Simulation summary

With r2SCAN+rVV10, we obtain for monoclinic LaTaO4(100) covered by trigonal Si3N4(10-10) a W_sep of 2.64 J m-2, a minimum interfacial distance of 1.63 Å and an interfacial dipole energy of 2.18 eV.

Calculations on Ir2ZnSi in P4/mmm with DFT (r2SCAN) yield a calculated band-gap energy of 0.00 eV.

Calculations on tetragonal AgLaOS(001) covered by cubic PbSe(100) with r2SCAN+rVV10 yield a minimum interfacial distance of 2.59 Å.

With r2SCAN+rVV10, we obtain for WSSe/SnSe2 bilayer (remark: unreliable, as it has next to no gap) an Eb of 15.1 meV/Å², a d_int of 3.51 Å and an interface dipole potential step of -0.0458 eV.